First-principles data

Crystal & Space group & Case & Functional & Remark & Static dielectric constant \\
\hline
Al5N2P2As & Imm2 & - & r2SCAN+D4 & - & 11.3 \\
cubic Li$_6$PO$_5$I & F$\bar{4}$3m, #216 & - & DFT-PBEsol & - & 7.8 \\
rhombohedral CaIn$_2$PbBr$_6$ & R3, #146 & - & DFT-r2SCAN & - & 17.8 \\
cubic AcSCl & F$\bar{4}$3m, #216 & (111) biaxial strain, ε = +1% & DFT-r2SCAN & - & 12.2 \\
monoclinic LiSnBr$_3$ & P2$_1$/m, #11 & under +3.38% shear between [100] and [010] & DFT-r2SCAN & - & 19.1 \\
orthorhombic Li$_2$GeSe$_2$Te & Imm2, #44 & - & DFT-r2SCAN & - & 8.2 \\
tetragonal CaAgSbO$_4$ & I$\bar{4}$, #82 & in the unit cell of CaAgAsO$_4$ & DFT-r2SCAN & - & 7.7 \\
tetragonal AgCuAl$_2$Te$_4$ & I$\bar{4}$2m, #121 & - & DFT-PBEsol & doubtful & 11.7 \\